DFT results

| Compound | System | Functional | Remark | Smallest-magnitude principal value of the ¹¹⁹Sn hyperfine tensor [MHz] | Intermediate-magnitude principal component of the tin-119 hyperfine interaction [MHz] | A(¹¹⁹Sn) principal value (largest in magnitude) [MHz] |
|---|---|---|---|---|---|---|
| cassiterite (tin dioxide) | (N_O–N_O) defect complex, charge +2, spin 1, about C1 symmetry, nucleus: Sn with 4 O at 1.94 to 2.08 Å and 2 N at 2.12 to 2.41 Å, 2.12 Å from the atom with the most spin | HSE06 | the isotropic part lacks core polarization | -89.7 | -104 | -171 |